First-principles data

ωB97X-D3(BJ) gives a ligand-transfer intermediate in the gas-phase reaction RuF₅ + SiH₂I₂ → RuF₄I + SiH₂FI (quartet, whose only reacting bonds are the old Ru-F and the new Si-F) a distance between the Si and F atoms that become bonded in the reaction of 1.63 Å and a MBO(Si–F) for the bond formed during the reaction of 0.94.